the lithium rhodium hafnium oxide Li4RhHfO6 in C2 was studied in DFT (r2SCAN), where its Rh magnetic moment equals 0.53 Bohr magnetons.
the nickel silicide Ni2Si3 in P63/mmc was studied in DFT (r2SCAN), where its mean Ni Bader volume equals 13.0 Å^3 and its mean Si Bader volume equals 12.7 Å^3.
ScCrV2O6 in P1 was studied in r²SCAN+U, where its magnetic moment per atom equals 0.00 Bohr magnetons per atom.
Within r²SCAN+rVV10, Ta2WTe4Se2 in P3m1 is found to have a density ρ of 8.67 g cm⁻³.
Within DFT (r2SCAN), Ta4RhIr3 intermetallic in Pmmm is found to have a closest Ta–Ir contact distance of 2.78 angstrom and a closest Ta–Rh contact distance of 2.79 angstrom.
the cesium manganese sulfide Cs2Mn3S4 in Ibam was studied in r²SCAN+rVV10 shifted to the HSE06 gap, where its direct-transition absorption onset at α = 1 × 10⁴ cm⁻¹ equals 3.61 eV, its theoretical offset of the absorption onset above the band gap equals 0.19 eV, its direct-transition absorption onset at α = 10 × 10⁴ cm⁻¹ equals 4.06 eV, its direct optical absorption coefficient α at λ = 589 nm equals 0.00 per μm and its maximum theoretical PV efficiency for a 0.5-micrometer-thick absorber (direct absorption only) equals 0.9 %.
Within r²SCAN+rVV10, C10H8N2O2 in Pc is found to have a hole effective mass along the a axis of 2.0 m0 and a mh* (⊥ ab plane) of 48 m0.
Within r²SCAN+rVV10, C10H14O3S2 in P21 is found to have an energy above hull (E_hull) of 211 meV per atom, an atomisation energy per atom of 4.50 eV per atom and a density ρ of 1.51 g cm⁻³.
Within r²SCAN+rVV10, La4FeBi2 intermetallic in I4/mmm is found to have an electric field gradient (EFG) Vzz at iron nuclei of -9.59 ×10²¹ V/m², a η of the EFG at Fe of 0.00, an electric field gradient (EFG) Vzz at bismuth nuclei of -3.77 ×10²¹ V/m², a η of the EFG at Bi of 0.00, an absolute value of the nuclear quadrupole coupling constant of bismuth of 38.5 MHz and a highest nuclear quadrupole resonance frequency of bismuth of 6.41 MHz.
Within DFT (r2SCAN), MnRuAs2 in Pmn21 is found to have a Mn 3d projected DOS at the Fermi level (states/eV per Mn atom) of 0.41, a Ru 4d projected DOS at the Fermi level (states/eV per Ru atom) of 0.76, an As 4s projected DOS at the Fermi level (states/eV per As atom) of 0.062 and an As 4p projected DOS at the Fermi level (states/eV per As atom) of 0.24.
Within DFT (r2SCAN), WPd12Ga3 in P4/mmm is found to have a closest Pd–Ga contact distance of 2.64 angstrom, a nearest-neighbour spacing d(Pd–Pd) of 2.71 angstrom and a closest W–Pd contact distance of 2.71 angstrom.
Within DFT (r2SCAN), the zinc bismuth phosphide ZnBiP14 in Pnma is found to have a mean atomic volume of 21.2 A^3/atom.
Within r²SCAN+U, CoFe(PO4)2 in P1 is found to have an average Co Bader charge of 1.83 e, an average Fe Bader charge of 2.05 e, an average P Bader charge of 3.90 e and an average O Bader charge of -1.46 e.
Within r²SCAN+rVV10, Fr2NaCmI6 in Fm-3m is found to have an energy separation between the spin-up and spin-down valence band maxima of 0.00 eV and an energy of the other spin channel's band edge above the conduction band minimum of 0.73 eV.
TiP4O12 in C2/c was studied in hybrid DFT (HSE06), where its theoretical band gap equals 3.66 eV.
Within r²SCAN shifted to the HSE06 gap, AgHgF3 in R3c is found to have a theoretical offset of the absorption onset above the band gap of 0.37 eV, a direct-transition absorption onset at α = 10 × 10⁴ cm⁻¹ of 4.08 eV, a direct optical absorption coefficient α at λ = 589 nm of 2.6 per μm and a maximum theoretical PV efficiency for a 0.5-micrometer-thick absorber (direct absorption only) of 20.5 %.